Computed values

| Formula | Space group | Case | Theory | Remark | Result |
|---|---|---|---|---|---|
| Ga vacancy near the interface of Si3N4 on the polar faces of Al0.25Ga0.75N | - | 5.8 Å into the Al0.25Ga0.75N from interface 1, the metal face, (0001), of Al0.25Ga0.75N against Si3N4, site bonded to 4 N | TASK | one site in one model; the same calculation in HSE06 missed its lab check | effective correlation energy U for defect charge q = -1 0.57 eV; effective correlation energy U for defect charge q = -2 0.40 eV |
| cubic C | Fd-3m | substitutional S on the C site at the 90° Shockley partial dislocation, Burgers vector 1/6⟨112⟩, line along ⟨110⟩, glide plane (111), core structure: glide set, with the double-period reconstruction, one defect per 10.1 Å of line | DFT (r2SCAN) | - | d_min(S–X) in bulk, X = any neighboring atom, charge state +1 1.68 Å; Löwdin charge of S in the bulk, charge state +1 1.29 e; Hirshfeld magnetic moment of S in the bulk in charge state +1 0.34 μ_B |
| the aqueous cleavage of the Si-O bond of Si(OH)3-OGa(OH)2(H2O) (a cluster model of a silicate of Ga) by water (helped by H3PO4) | - | 3 further explicit waters, etchant at 1 mol/L, associative path | ωB97M-V/SMD//B3LYP-D4 | this method missed its lab check; includes the metal's uptake of water; the metal may hold too few waters; forms with a further bridge, which can be much lower, were left out | G_rel of the 1st TS (Si–O formation with 2-fold H transfer, 25 °C, separated reactants as reference) 44.5 kJ mol⁻¹; Gibbs free energy change for forming the intermediate adduct from the separated reactants at 25 °C 19.3 kJ mol⁻¹; relative free energy of TS2 at 25 °C (Si-O cleavage, separated reactants taken as zero) 31.5 kJ mol⁻¹ |
| reaction H2* → 2 H* on Ni/Si-terminated NiSi(111) precovered with 6.9 Cl per nm² | - | simulation cell of 1.16 nm² in the surface plane | harmonic transition-state theory on optB88-vdW//rev-vdW-DF2 | the same calculation in rev-vdW-DF2 missed its lab check on clean surfaces' barriers; the layer rearranges into a higher form than its reference, and a lower one may exist; DFT didn't follow the whole path | log10 of the site-normalized backward rate constant in s⁻¹ at unit coverages, 300 °C 9.1 |